According to r2SCAN meta-GGA, orthorhombic Ga₃N₅Ti₂ (space group Imm2) has a B0 of 195 GPa.

At the DFT-LDA level, Ti2TaSb (space group P4/mmm) shows an average DOS within approximately ±0.2 eV of the Fermi level of 0.702 states/eV per atom and a Fermi velocity averaged over the Fermi surface of 3.456 10⁵ m/s.

At the r2SCAN meta-GGA level, cubic V₃W₅ (space group Im3̄m) (remark: without LO-TO splitting) shows a highest Γ-point phonon frequency of 302 cm^-1.

According to DFT (PBEsol), rhombohedral Al₂As₄BGa (space group R3m) (cell parameters taken from GaAl₂BP₄) has a calculated band gap Eg of 0.53 eV.

At the DFT (PBEsol) level, orthorhombic Mg₂OS (space group Pmmn) (biaxially strained by -0.8% in the (001) plane) shows an average volume per atom of 13.6 Å3/atom.

At the DFT (PBEsol) level, monoclinic Ag₄SbSn (space group C2/m) shows a crystal density of 9.356 g/cm^3, a mean nearest-neighbour distance of 2.809 angstrom, a unit-cell parameter a of 9.238 angstrom, a unit-cell parameter b of 3.300 angstrom, a cell parameter along the c axis of 8.859 angstrom and an interaxial angle β in the conventional cell of 118.0 degrees.

According to HSE06 hybrid DFT, Mg2ZnO3 (space group I4/mmm) (+1.6% uniaxial strain along [001]) has a calculated band gap Eg of 4.14 eV.

According to HISS, rhombohedral CGe₃ (space group R3m) has a calculated band gap Eg of 0.00 eV.

At the r2SCAN meta-GGA level, YSc2Pt6Pd3 (space group C2/m) shows an Y–neighbour distance averaged over the 12 closest atoms of 2.864 angstrom and a Sc–neighbour distance averaged over the 12 closest atoms of 2.830 angstrom.

According to WC, NaCl-type CsF (uniaxial [001] strain of +1.6%) has a harmonic mean of the directional hole effective masses of 1.846 m0, an elastic strain energy of 0.686 meV atom⁻¹ and a uniaxial tensile stress (negative in compression) of 0.579 GPa.

At the HSE06 hybrid DFT level, tetragonal Cu₄SbSn (space group P4/mmm) shows a calculated band gap Eg of 0.00 eV.

At the DFT (PBEsol) level, Ti2VC (space group P63/mmc) shows a minimum optical phonon frequency ω_min at the Γ point (imaginary modes negative) of 42.23 cm^-1.

According to r2SCAN meta-GGA, Ga3AlPAs3 (space group P3m1) (+2% biaxial strain in the (0001) plane) has a minimum optical phonon frequency ω_min at the Γ point (imaginary modes negative) of 53.27 cm^-1.

At the DFT-LDA level, rhombohedral Cd₂S₃Se₂Zn₃ (space group R3m) shows a calculated direct band gap of 0.470 eV.

At the HISS+SOC level, MgTl2ZnF6 (space group Fm-3m) shows a B0 of 80 GPa.

At the DFT (PBEsol) level, KHBr2 (space group R-3m) (-1.2% uniaxial strain along [1-100]) shows a calculated band gap Eg of 4.59 eV.

According to PET-OMAD-S (machine-learned potential), tetragonal AsB₃N₂ (space group I4̄m2) (uniaxial [001] strain of -3.6%) has an elastic strain energy of 13.70 meV atom⁻¹ and a uniaxial tensile stress (negative in compression) of -14.17 GPa.

At the r2SCAN meta-GGA level, tetragonal IrRh₅ (space group P4/mmm) shows a crystal density of 14.17 g/cm^3, a mean nearest-neighbour distance of 2.686 angstrom, a unit-cell parameter a of 2.691 angstrom, a cell parameter along the c axis of 11.43 angstrom and a mean bond length between the Ir site and its 12 nearest neighbours of 2.690 angstrom.

According to SOGGA, LaZn3 (space group Pmmn) has an average volume per atom of 19.8 Å3/atom.

At the HSE06 hybrid DFT level, WC-type MoN (space group P-6m2) (+0.75% shear strain between [1-100] and [11-20]) shows an average DOS within approximately ±0.2 eV of the Fermi level of 0.439 states/eV per atom, a Fermi velocity averaged over the Fermi surface of 7.768 10⁵ m/s, an elastic strain energy of 0.424 meV atom⁻¹ and a tangential stress of 1.844 GPa.

According to vdW-DF-cx, SrZnGeS4 (space group I-4) has an electron band mass of 0.50 m0.

According to r2SCAN+D3(BJ), trigonal MoS₃SeTi (space group P3m1) has a unit-cell parameter a of 3.280 angstrom, a cell parameter along the c axis of 12.29 angstrom, a crystal density of 4.626 g/cm^3 and a mean nearest-neighbour distance of 2.435 angstrom.

According to DFT-LDA, PbSi5 (space group Imm2) (remark: doubtful: it includes the strain energy of another functional's geometry) has a formation enthalpy of 0.19 eV atom⁻¹.

At the PET-OMat-S (machine-learned potential) level, orthorhombic CuPt₂Ta (space group Pmmm) shows an average volume per atom of 15.2 Å3/atom.

According to mBEEF, orthorhombic NO₄Rb₂Tl (space group Imm2) has a calculated direct band gap of 3.384 eV.

At the DFT (PBEsol) level, Cu2ZnSiO4 (space group C2/m) shows an electron band mass of 0.52 m0.

At the DFT (PBEsol) level, trigonal Al₂CuPt₃ (space group P3m1) shows an average DOS within approximately ±0.2 eV of the Fermi level of 0.482 states/eV per atom.

According to r2SCAN meta-GGA, Al2SnSe (space group I-42d) (+2% biaxial strain in the (110) plane) (remark: doubtful) has an average high-frequency dielectric constant of 11.32 and an orientationally averaged refractive index in the long-wavelength limit of 3.364.

At the r2SCAN meta-GGA level, LiHfIrSn (space group F-43m) shows a formation enthalpy of -0.81 eV atom⁻¹.

At the r2SCAN+rVV10 level, rhombohedral F₃SnTl (space group R3̄) shows a Debye temperature derived from elastic moduli of 76.96 K.

According to r2SCAN meta-GGA, tetragonal Au₂Mn (space group I4/mmm) (cell parameters taken from TiAu₂) (remark: without LO-TO splitting) has a highest Γ-point phonon frequency of 169 cm^-1.

According to DFT (PBEsol), monoclinic Al₂Te₃ (space group Cc) (1 GPa) has an ε(0) of 11.7.